{"compound": "amorphous InGaZnO4", "system": "O atom (bonded to 2 In and 1 Zn; 3.59 Å from the defect) at an O vacancy holding one H (charge +1; as H on metal; the missing O was bonded to 1 In, 1 Ga and 1 Zn; nearest metals In at 1.9 Å, Ga at 2.3 Å, Zn at 2.4 Å, In at 2.8 Å and In at 3.4 Å)", "method": "r²SCAN", "remark": "not checked against measurements; a learned potential made the glass; without the cell's charged background, about 0.2 eV higher per unit of positive charge; with the core hole its sign may differ", "initial-state oxygen 1s core-electron binding energy minus its mean value in the film without defects [eV]": -0.38, "initial-state oxygen 1s core-electron binding energy minus that of the same atom without the defect [eV]": 0.14}